Simulation summary

Formula  Symmetry  Functional  Ca NQCC (absolute value) [MHz]  Highest Ca NQR frequency [MHz]  EFG Vzz (Zn) [×10²¹ V/m²]  Asymmetry parameter of the electric field gradient at Zn  Zn NQCC (absolute value) [MHz]  Highest Zn NQR frequency [MHz]
Sr2CaZn2Ge2  #166  r²SCAN+rVV10  0.066  0.014  9.02  0.00  26.6  7.98